crystal  symmetry  functional  remark  highest optical phonon frequency at Γ [cm^-1]
Mo2Rh intermetallic  Fd-3m  HISS  without LO-TO splitting  256